DFT results

Task: estimate the hybrid DFT (HSE06) result for N replacing O, with added F, close to the interface of the a-SiO₂/a-InGaZnO₄ heterostructure, model no. 2 (3.5 Å from interface 1 on the amorphous InGaZnO₄ side) (remark: one site in one model).
Answer: net spin moment (charge state +3) 1 μB and largest Hirshfeld spin of one atom, on N (charge state +3) 0.51 μB

Q: What does hybrid DFT (HSE06) give for an O vacancy with added H near the interface of amorphous Al2O3 on amorphous InGaZnO4 (0.6 Å into the amorphous Al2O3 from interface 1) (remark: one site in one model)?
A: The net spin moment (charge state +1) is 0.00 μB, the length of the H atom's shortest bond, to Al (charge state +1) is 1.752 Å and the intrinsic atomic orbital (IAO) charge of the H atom (charge state +1) is -0.27 e.

Task: estimate the hybrid DFT (HSE06) result for an extra carbon atom in an interstitial position near the SiO₂/SiC(11̄00) boundary (4H polytype) (in amorphous SiO₂, 5.7 Å from interface 1, coordinated by 1 O and 1 Si in charge state +2 and by 1 O and 2 Si in charge state -2) (remark: one site in one model).
Answer: net spin moment (charge state -1) 1 μB, length of the C atom's shortest bond, to O (charge state -1) 1.333 Å, intrinsic atomic orbital (IAO) charge of the C atom (charge state -1) -0.50 e and largest Hirshfeld spin of one atom, on C (charge state -1) 0.49 μB

Task: estimate the hybrid DFT (HSE06) result for interstitial H near the interface of SiO2 on Si(001) under 1.5% biaxial tension (8.2 Å into the Si from interface 1, bonded to 2 Si at charge +1, bonded to 1 Si at charge -1) (remark: one site in one model).
Answer: net spin moment (charge state 0) 1 μB, length of the H atom's shortest bond, to Si (charge state 0) 1.62 Å, intrinsic atomic orbital (IAO) charge of the H atom (charge state 0) -0.11 e and largest Hirshfeld spin of one atom, on Si (charge state 0) 0.18 μB